First-principles data

Task: estimate the DFT (PBEsol) result for Cs2PoBr5Cl (I4mm).
Answer: Voigt–Reuss–Hill shear modulus 6.05 GPa, Hill Young's modulus EH 15.31 GPa, maximum zone-centre vibrational frequency of the computational cell 241.6 cm-1, E_mix (ref. Cs2PoBr6 and Cs2PoCl6, both Fm-3m) 2.130 meV atom⁻¹, Hill-averaged Poisson ratio 0.266 and speed of sound (longitudinal, polycrystalline) 2.018 km s⁻¹

Task: estimate the r2SCAN meta-GGA result for CdSiPBi (I212121).
Answer: mean atomic volume 26.7 Å3/atom